ordered Ta₁.₅Nb₀.₅WAg [Pmm2]
functional: LDA
remark: doubtful: it includes the strain energy of another functional's geometry
formation energy: 0.2 eV per atom

Hf₂GaN [P6₃/mmc]
functional: PET-OMat-S (machine-learned potential)
formation energy: -1.2 eV per atom